Simulation summary

Task: estimate the revPBE result for osbornite (TiN) (+1.2% (001) biaxial strain).
Answer: average DOS within approximately ±0.2 eV of the Fermi level 0.437 states/eV per atom and mean carrier speed at the Fermi energy 6.865 10⁵ m/s

Q: What does LAK give for NiIrCo6 [P-6m2, no. 187]?
A: The average DOS within approximately ±0.2 eV of the Fermi level is 0.691 states/eV per atom, the spin polarisation near the Fermi level is -61.77 % and the maximum spin magnetic moment on a single atom is 1.981 μ_B.

Task: estimate the PBEsol result for ordered In0.25Al0.75 [P-6m2, no. 187] (remark: doubtful).
Answer: average DOS within approximately ±0.2 eV of the Fermi level 0.433 states/eV per atom and mean carrier speed at the Fermi energy 11.64 10⁵ m/s

Task: estimate the rev-vdW-DF2 result for WTaSe2Te2 [P-6m2, no. 187] (2 GPa).
Answer: average DOS within approximately ±0.2 eV of the Fermi level 0.543 states/eV per atom

Task: estimate the PBE+D3(BJ) result for RuBr3 [P63/mcm] (+2.4% biaxial strain in the (0001) plane).
Answer: average DOS within approximately ±0.2 eV of the Fermi level 0.756 states/eV per atom, strain energy per atom 2.065 meV per atom and half-trace of the in-plane stress tensor (compression negative) 0.639 GPa

Task: estimate the PBEsol result for Hf4TiC5 [Immm] (+1.6% biaxial strain in the (100) plane, other dimensions held).
Answer: average DOS within approximately ±0.2 eV of the Fermi level 0.149 states/eV per atom, strain energy per atom 10.88 meV per atom and half-trace of the in-plane stress tensor (compression negative) 9.412 GPa

Task: estimate the PBEsol result for CdSnS2 [P4/mmm, no. 123].
Answer: average DOS within approximately ±0.2 eV of the Fermi level 0.190 states/eV per atom and mean carrier speed at the Fermi energy 6.655 10⁵ m/s

Q: What does PBE give for an isolated sheet of Bi2ZrHfBr2 (biaxial strain ε∥ = +1%)?
A: The average DOS within approximately ±0.2 eV of the Fermi level is 0.511 states/eV per atom, the strain energy per atom is 1.306 meV per atom and the average in-plane stress σ2D (+ tensile, − compressive) is 0.614 N/m.

Q: What does r2SCAN+D3(BJ) give for Be [P6_3/mmc, no. 194]?
A: The average DOS within approximately ±0.2 eV of the Fermi level is 0.064 states/eV per atom.

Q: What does r2SCAN give for Mo2NbTi [C2/m, no. 12] (shear strain of +4.5% between the [001] and [010] directions)?
A: The average DOS within approximately ±0.2 eV of the Fermi level is 1.036 states/eV per atom, the mean carrier speed at the Fermi energy is 4.720 10⁵ m/s, the strain energy per atom is 7.016 meV per atom and the shear stress σs is 3.090 GPa.

Task: estimate the SCAN result for cubic VC.
Answer: average DOS within approximately ±0.2 eV of the Fermi level 0.537 states/eV per atom and mean carrier speed at the Fermi energy 4.929 10⁵ m/s

Task: estimate the WC result for Cr3Si-type Nb3Si.
Answer: average DOS within approximately ±0.2 eV of the Fermi level 1.294 states/eV per atom

Task: estimate the PBE+D3(BJ) result for NaI3 [I4/mmm, no. 139] (remark: doubtful).
Answer: average DOS within approximately ±0.2 eV of the Fermi level 0.272 states/eV per atom

Task: estimate the PW91 result for Nb3Ti2N5 [P-6m2, no. 187].
Answer: average DOS within approximately ±0.2 eV of the Fermi level 0.483 states/eV per atom

Task: estimate the PBEsol result for Au3Zn [Pm-3m] (on the lattice of Au3Cd).
Answer: average DOS within approximately ±0.2 eV of the Fermi level 0.333 states/eV per atom

Task: estimate the PBEsol result for CuInO2 [P4mm] (at 8 GPa).
Answer: average DOS within approximately ±0.2 eV of the Fermi level 0.266 states/eV per atom and mean carrier speed at the Fermi energy 6.087 10⁵ m/s

Q: What does LDA give for HgMg2Li [Fm-3m, no. 225] (in the LiMg2Tl lattice)?
A: The average DOS within approximately ±0.2 eV of the Fermi level is 0.265 states/eV per atom and the mean carrier speed at the Fermi energy is 10.98 10⁵ m/s.

Q: What does WC give for ordered Hf0.5Ti0.5Si2 [Amm2, no. 38] (-3% (001) biaxial strain)?
A: The average DOS within approximately ±0.2 eV of the Fermi level is 0.237 states/eV per atom.

Q: What does PBE give for Co3PtGeSi3 [R3, no. 146]?
A: The average DOS within approximately ±0.2 eV of the Fermi level is 0.459 states/eV per atom.

Task: estimate the WC result for Al6Cu2AgCo [P3m1, no. 156] (shear strain of +6.75% between the [1-100] and [11-20] directions).
Answer: average DOS within approximately ±0.2 eV of the Fermi level 0.213 states/eV per atom

Task: estimate the LDA result for Co2Hf [Fd-3m, no. 227] (3 GPa).
Answer: average DOS within approximately ±0.2 eV of the Fermi level 1.239 states/eV per atom

Q: What does PBE give for CaF2-type Al2Pt?
A: The average DOS within approximately ±0.2 eV of the Fermi level is 0.400 states/eV per atom and the mean carrier speed at the Fermi energy is 9.823 10⁵ m/s.

Q: What does r2SCAN give for SbNbAs2Cl2 [P3m1] (on the lattice of SbNbP2Cl2)?
A: The average DOS within approximately ±0.2 eV of the Fermi level is 0.619 states/eV per atom.

Q: What does r2SCAN give for epsilon-FeSi-type NiSi (+2% strain applied along the [001] axis)?
A: The average DOS within approximately ±0.2 eV of the Fermi level is 0.308 states/eV per atom.

Task: estimate the LDA result for CsCl-type CdTm.
Answer: average DOS within approximately ±0.2 eV of the Fermi level 5.535 states/eV per atom, mean carrier speed at the Fermi energy 0.713 10⁵ m/s, spin polarisation near the Fermi level -88.40 % and maximum spin magnetic moment on a single atom 1.233 μ_B

Task: estimate the revTPSS result for NiCoSi4 [R-3m, no. 166].
Answer: average DOS within approximately ±0.2 eV of the Fermi level 0.175 states/eV per atom

Task: estimate the LDA result for Al5Ti3 [Pmmm, no. 47].
Answer: average DOS within approximately ±0.2 eV of the Fermi level 0.597 states/eV per atom

Q: What does r2SCAN give for 1T-TiLiS2?
A: The average DOS within approximately ±0.2 eV of the Fermi level is 0.460 states/eV per atom and the mean carrier speed at the Fermi energy is 4.099 10⁵ m/s.

Task: estimate the PBEsol result for WVN2 [Imm2, no. 44].
Answer: average DOS within approximately ±0.2 eV of the Fermi level 0.495 states/eV per atom and mean carrier speed at the Fermi energy 4.105 10⁵ m/s

Q: What does PBE give for PdLi [R-3m, no. 166]?
A: The average DOS within approximately ±0.2 eV of the Fermi level is 0.338 states/eV per atom and the mean carrier speed at the Fermi energy is 7.329 10⁵ m/s.

Task: estimate the PBE result for Nb2Hf3C5 [R-3m, no. 166] (+2.4% (0001) biaxial strain).
Answer: average DOS within approximately ±0.2 eV of the Fermi level 0.256 states/eV per atom

Task: estimate the PBE result for Cu [Fm-3m] (+3% biaxial strain in the (110) plane).
Answer: average DOS within approximately ±0.2 eV of the Fermi level 0.311 states/eV per atom, mean carrier speed at the Fermi energy 10.81 10⁵ m/s and half-trace of the in-plane stress tensor (compression negative) 6.606 GPa